DFT results

r2SCAN run on tetragonal P1 S3 Sc4 (I4/mmm) finished: surface energy of the most stable facet and termination = 0.64 J/m^2, WF of the most easily formed facet in its most stable termination = 2.68 eV
r²SCAN+rVV10 run on BiSb3Te3 (R-3m) finished: surface energy of the most stable facet and termination = 0.15 J/m^2, WF of the most easily formed facet in its most stable termination = 4.48 eV
r2SCAN run on HfZrGe4 (Amm2) finished: surface energy of the most stable facet and termination = 1.19 J/m^2
r2SCAN run on orthorhombic O1 Si1 Ti3 (Cmcm) finished: surface energy of the most stable facet and termination = 1.58 J/m^2, WF of the most easily formed facet in its most stable termination = 3.89 eV
r2SCAN run on orthorhombic Mn2 Ni1 (Pnma) finished: surface energy of the most stable facet and termination = 1.80 J/m^2, WF of the most easily formed facet in its most stable termination = 4.48 eV
r2SCAN run on Sc2AsS (R-3m) finished: surface energy of the most stable facet and termination = 0.68 J/m^2, WF of the most easily formed facet in its most stable termination = 3.21 eV
r2SCAN run on cubic Ga16 Hf6 Rh7 (Fm-3m) finished: surface energy of the most stable facet and termination = 0.98 J/m^2, WF of the most easily formed facet in its most stable termination = 4.36 eV
r²SCAN+rVV10 run on orthorhombic Al1 C3 Sc3 (Pmma) finished: surface energy of the most stable facet and termination = 1.37 J/m^2, WF of the most easily formed facet in its most stable termination = 3.28 eV
r2SCAN run on cubic O1 Ti1 Zr3 (Pm-3m) finished: surface energy of the most stable facet and termination = 1.37 J/m^2, WF of the most easily formed facet in its most stable termination = 2.83 eV
r²SCAN+rVV10 run on ThBi2 (P4/nmm) finished: surface energy of the most stable facet and termination = 0.72 J/m^2
r2SCAN run on L12 ScAl3 (Pm-3m) finished: surface energy of the most stable facet and termination = 1.36 J/m^2, WF of the most easily formed facet in its most stable termination = 4.39 eV
r2SCAN run on TaFe3Ni12 (P4/mmm) finished: surface energy of the most stable facet and termination = 2.51 J/m^2, WF of the most easily formed facet in its most stable termination = 4.46 eV
r2SCAN run on Y2RuIn (P4/mmm) finished: surface energy of the most stable facet and termination = 0.72 J/m^2, WF of the most easily formed facet in its most stable termination = 2.94 eV
r2SCAN run on tetragonal Te4 Ti5 (I4/m) finished: surface energy of the most stable facet and termination = 0.31 J/m^2, WF of the most easily formed facet in its most stable termination = 4.00 eV
r2SCAN run on Ti5Si2C3 MAX phase finished: surface energy of the most stable facet and termination = 2.01 J/m^2, WF of the most easily formed facet in its most stable termination = 4.06 eV
r²SCAN+rVV10 run on hexagonal Ge1 Pd1 Sc1 (P-62m) finished: surface energy of the most stable facet and termination = 1.62 J/m^2
LDA run on rock-salt tantalum monocarbide finished: surface energy of the most stable facet and termination = 1.90 J/m^2, WF of the most easily formed facet in its most stable termination = 3.95 eV
r²SCAN+rVV10 run on monoclinic Te4 Ti1 Zr1 (P2/m) finished: surface energy of the most stable facet and termination = 0.19 J/m^2, WF of the most easily formed facet in its most stable termination = 5.05 eV
r2SCAN run on cubic C1 Os2 Zr4 (Fd-3m) finished: surface energy of the most stable facet and termination = 1.70 J/m^2
r2SCAN run on hexagonal C2 Hf3 In1 (P63/mmc) finished: surface energy of the most stable facet and termination = 1.26 J/m^2, WF of the most easily formed facet in its most stable termination = 4.22 eV
r²SCAN+rVV10 run on orthorhombic Cu1 La3 Pt2 (Pnma) finished: surface energy of the most stable facet and termination = 0.87 J/m^2
r2SCAN run on Zr6ON2 (Pnnm) finished: surface energy of the most stable facet and termination = 1.72 J/m^2, WF of the most easily formed facet in its most stable termination = 2.99 eV
r2SCAN run on Hf2Sn (Pnma) finished: surface energy of the most stable facet and termination = 1.52 J/m^2, WF of the most easily formed facet in its most stable termination = 4.24 eV
r2SCAN run on orthorhombic Ba1 In2 (Imma) finished: surface energy of the most stable facet and termination = 0.47 J/m^2, WF of the most easily formed facet in its most stable termination = 2.73 eV